Calculated properties

When monoclinic HfZrS4 (P2/m) (ε_[010] = -3%, uniaxial) is calculated with r2SCAN+D3(BJ), the volume is 22.4 Å³/atom.
We ran r2SCAN meta-GGA on monoclinic Ba3WO6 (tribarium tungstate) (C2/m) and found that its static dielectric constant is 28.4.
We ran r2SCAN meta-GGA on monoclinic Pd2P4S11O (P2) and found that its highest zone-centre vibration of the computed cell is 721.2 cm⁻¹.
When tetragonal Ga3BP4 (P-4m2) is calculated with DFT-LDA, the transverse speed of sound in a polycrystal is 3.938 km/s and the elastic Debye temperature is 499.7 K.
When monoclinic As4SeS3Cl4 (Cm) is calculated with rSCAN (remark: doubtful: it includes the strain energy of another functional's geometry), the energy of mixing from AsSCl and AsSeCl in the P21/m structure is -14.98 meV/atom.
When tetragonal Pt2CuSi (P4/mmm) is calculated with MACE-MPA-0 (machine-learned potential), the lowest optical phonon at the zone centre (negative if imaginary) is 37.95 cm⁻¹.
We ran Stillinger-Weber (force field) on Zn2Hg2SeTe3 (P3m1) (-2.4% biaxial strain in the (10-10) plane) and found that its volume is 28.8 Å³/atom.
We ran HSE06 hybrid DFT on orthorhombic CaSn2Pb2S5 (Imm2) and found that its calculated band gap is 0.73 eV.
When tetragonal CaCu2As2 (I4/mmm) is calculated with HSE06 hybrid DFT, the density of states within about 0.2 eV of the Fermi level is 0.247 states/eV per atom.
We ran HSE06 hybrid DFT on BaNiZnF6 (P312) and found that its volume is 15.5 Å³/atom.
We ran PET-OMat-S (machine-learned potential) on tetragonal MgMnNi2C (P4/mmm) (remark: not the ground state) and found that its formation energy is -0.12 eV/atom.
We ran r2SCAN meta-GGA on Sr2OTe (P4/nmm) and found that its static dielectric constant is 12.6.